Relaxed structures from a DFT study of these cases:
- the reaction Zr(OiPr)3* + F* + iPrOH(g) → Zr(OiPr)4* + HF(g) at the added Zr atom (originally bonded to 6 F) on β-ZrF4(100) with one added ZrF4 unit
- the reaction Zr(OiPr)4* → Zr(OiPr)4(g) at the added Zr atom (originally bonded to 6 F) on β-ZrF4(100) with one added ZrF4 unit
- the reaction Zr* + 4 F* → ZrF4(g) at the added Zr atom (originally bonded to 6 F) on β-ZrF4(100) with one added ZrF4 unit
- the reaction Zr* + 4 F* + 4 iPrOH(g) → Zr(OiPr)4(g) + 4 HF(g) at the added Zr atom (originally bonded to 6 F) on β-ZrF4(100) with one added ZrF4 unit
- the etch reaction ZrF4(s) + 4 iPrOH(g) → Zr(OiPr)4(g) + 4 HF(g) of bulk ZrF4 (C2/c)
- the added Zr atom (originally bonded to 6 F) carrying 3 OiPr (the surface has 3 F fewer) on β-ZrF4(100) with one added ZrF4 unit
- the added Zr atom (originally bonded to 6 F) carrying 4 OiPr (the surface has 4 F fewer) on β-ZrF4(100) with one added ZrF4 unit

They can include metastable forms and reference structures, such as a clean host or a free molecule. Learned potentials proposed many of the starting structures, and made any amorphous part.

A slab (C12F128H28O4Zr33), relaxed in r2SCAN+rVV10 with the first 54 atoms held:
205
Lattice="12.5928 0 0 3.1541 12.1914 0 0 0 35" pbc="T T F"
F 8.293 0.229 6.013
F 3.203 1.425 6
F 3.574 6.325 6.014
F 11.076 7.521 6
F 10.513 4.226 6.604
F 6.764 6.041 6.618
F 5.794 10.322 6.604
F 14.638 12.137 6.617
F 1.495 4.386 6.896
F 9.369 10.482 6.896
F 5.878 0.895 7.079
F 13.751 6.991 7.079
F 4.005 3.724 7.285
F 11.879 9.819 7.285
Zr 4.113 1.719 7.613
Zr 2.83 5.574 7.57
Zr 11.987 7.815 7.613
Zr 10.704 11.67 7.57
F 10.845 2.102 8.087
F 6.126 8.197 8.088
F 8.74 5.354 8.188
F 4.021 11.45 8.188
F 11.486 5.972 8.32
F 6.767 12.068 8.32
F 4.787 5.819 8.4
F 12.66 11.915 8.4
Zr 11.532 0.152 8.48
Zr 10.416 4.125 8.471
Zr 6.812 6.248 8.48
Zr 5.697 10.221 8.471
F 7.436 0.999 9.049
F 2.662 2.151 9
F 2.717 7.094 9.049
F 10.536 8.247 9.001
F 0.376 1.393 9.327
F 5.309 2.244 9.284
F 8.855 3.015 9.265
F 12.305 3.808 9.312
F 6.688 4.335 9.289
F 8.249 7.488 9.327
F 13.182 8.34 9.285
F 4.135 9.111 9.265
F 7.586 9.904 9.312
F 14.561 10.431 9.289
F 2.225 4.56 9.396
F 10.1 10.656 9.396
F 10.72 0.757 10.428
Zr 7.088 2.545 10.386
Zr 1.327 2.974 10.4
F 10.132 5.055 10.414
F 6.001 6.853 10.428
Zr 2.369 8.641 10.386
Zr 9.201 9.069 10.4
F 5.413 11.15 10.414
F 6.197 0.951 11.435
F 1.843 1.189 11.445
F 14.074 7.047 11.429
F 8.635 1.638 11.496
F 3.086 3.35 11.496
F 5.613 3.475 11.541
F 8.026 4.051 11.471
F 13.384 4.645 11.538
F 9.706 7.29 11.458
F 3.918 7.738 11.487
F 10.965 9.445 11.493
F 3.311 10.149 11.46
F 8.675 10.734 11.549
F 12.298 2.448 11.571
F 7.563 8.552 11.564
F 13.496 9.57 11.558
F 10.304 3.478 12.345
Zr 9.384 5.386 12.348
Zr 4.664 11.489 12.34
F 12.21 0.091 12.363
Zr 10.606 1.461 12.369
F 7.492 6.185 12.373
Zr 5.89 7.56 12.363
F 5.572 9.583 12.382
F 5.084 5.69 12.74
F 11.382 5.682 12.794
F 6.667 11.775 12.79
F 12.956 11.78 12.759
F 2.69 5.185 13.139
Zr 13.405 5.992 13.145
F 4.589 1.788 13.157
Zr 4.306 3.82 13.17
F 12.471 7.884 13.153
Zr 12.166 9.908 13.173
F 10.562 11.277 13.152
Zr 8.681 12.088 13.162
F 6.9 1.291 13.928
F 2.194 7.382 13.927
F 1.503 0.664 13.964
F 9.321 1.799 13.998
F 2.654 2.859 14.036
F 6.231 3.658 14.024
F 13.074 4.055 14.032
F 8.706 4.295 14.029
F 9.354 6.737 13.988
F 4.585 7.887 13.971
F 10.513 8.93 14.039
F 3.903 10.437 14.019
F 11.815 1.859 14.076
F 7.083 7.956 14.084
F 14.098 9.763 14.063
F 8.361 10.153 14.052
F 4.906 0.204 15.116
Zr 0.982 2.326 15.125
Zr 7.805 2.727 15.122
F 4.172 4.598 15.113
F 12.789 6.303 15.092
Zr 3.102 8.821 15.1
F 12.027 10.652 15.119
Zr 8.83 8.404 15.15
F 8.148 0.858 16.13
F 4.863 9.28 16.099
F 2.634 1.487 16.198
F 6.073 2.238 16.238
F 3.514 7.038 16.18
F 10.522 7.55 16.21
F 13.94 8.332 16.19
F 0.255 0.7 16.26
F 9.494 2.952 16.344
F 1.856 3.919 16.262
F 7.406 4.371 16.267
F 8.103 6.835 16.324
F 9.746 9.963 16.292
F 12.123 3.037 16.431
F 7.423 9.197 16.447
F 15.261 10.335 16.512
Zr 12.397 7.24 17.029
Zr 11.199 11.214 17.041
Zr 4.498 1.133 17.062
Zr 3.348 5.136 17.058
F 11.607 5.334 17.096
F 6.713 11.477 17.146
F 13.256 11.774 17.13
F 5.357 5.648 17.274
F 4.076 3.196 17.354
F 14.119 6.118 17.446
F 11.99 9.299 17.376
F 9.349 12.143 17.477
Zr 10.757 3.621 17.943
F 9.345 5.17 17.858
Zr 7.322 5.703 17.942
Zr 5.934 9.644 17.925
Zr 15.148 11.853 17.877
F 4.484 11.335 18.231
F 6.64 7.645 18.272
F 11.446 1.564 18.367
F 4.353 8.821 18.64
F 6.766 3.873 18.686
F 4.229 1.133 18.922
F 3.401 5.178 18.942
F 12.121 7.2 18.895
F 11.408 11.344 18.906
F 9.29 2.996 19.136
F 11.892 4.029 19.401
F 6.918 10.064 19.49
F 14.65 11.137 19.543
H 8.533 7.695 19.703
O 7.8 5.762 19.874
H 9.2 11.533 19.987
H 10.387 6.139 20.4
C 8.38 6.951 20.499
O 7.155 1.616 20.749
H 3.672 3.471 20.708
Zr 7.542 3.502 20.731
H 10.624 1.731 20.975
H 6.42 7.693 21.022
C 9.72 6.618 21.116
C 9.153 11.714 21.057
H 11.244 12.094 21.318
H 8.187 12.172 21.278
H 4.049 5.883 21.415
H 10.201 7.54 21.445
C 7.139 0.415 21.509
C 7.379 7.489 21.497
H 9.203 10.751 21.573
H 4.376 2.156 21.66
C 3.899 3.135 21.721
O 6.062 4.177 21.75
O 9.038 3.608 21.941
H 11.03 4.023 21.886
H 7.752 8.418 21.931
C 10.737 1.907 22.046
H 9.588 5.959 21.973
H 11.776 1.715 22.322
H 2.96 3.033 22.27
H 7.226 6.756 22.29
C 10.346 3.334 22.4
C 4.812 4.135 22.409
C 4.212 5.53 22.435
H 10.102 1.194 22.578
H 4.875 6.229 22.947
C 7.033 0.75 22.989
H 3.251 5.523 22.954
H 6.08 1.244 23.194
H 7.839 1.419 23.295
H 5 3.804 23.441
H 10.241 12.033 23.594
C 10.413 3.591 23.896
H 10.121 4.617 24.124
H 11.426 3.427 24.269
H 9.735 2.916 24.423

A molecule (C12H28O4Zr), relaxed in r2SCAN+rVV10:
45
C12H28O4Zr
Zr -0.494 -0.136 -0.119
O -1.029 -1.638 -1.221
C -1.173 -2.761 -2.052
C -0.642 -3.994 -1.339
C -0.462 -2.514 -3.373
H -2.246 -2.898 -2.246
H -1.155 -4.134 -0.387
H 0.426 -3.877 -1.141
H -0.787 -4.889 -1.947
H 0.608 -2.379 -3.199
H -0.85 -1.615 -3.852
H -0.6 -3.357 -4.053
O 0.424 1.17 -1.211
C 1.13 2.226 -1.811
C 0.408 3.537 -1.548
C 2.558 2.245 -1.29
H 1.15 2.042 -2.895
H 0.375 3.734 -0.474
H 0.917 4.369 -2.038
H -0.616 3.489 -1.921
H 3.045 1.287 -1.48
H 3.14 3.033 -1.773
H 2.558 2.423 -0.212
O 0.716 -0.745 1.263
C 1.739 -1.23 2.093
C 2.875 -0.222 2.145
C 2.202 -2.589 1.592
H 1.322 -1.348 3.104
H 3.299 -0.089 1.147
H 2.511 0.744 2.496
H 3.666 -0.56 2.817
H 1.362 -3.283 1.545
H 2.966 -3.008 2.249
H 2.623 -2.489 0.589
O -2.053 0.677 0.696
C -3.02 1.416 1.395
C -3.079 0.945 2.839
C -2.703 2.9 1.291
H -3.994 1.228 0.921
H -3.852 1.482 3.393
H -2.117 1.12 3.326
H -3.298 -0.122 2.883
H -1.743 3.109 1.77
H -3.473 3.5 1.78
H -2.637 3.202 0.245
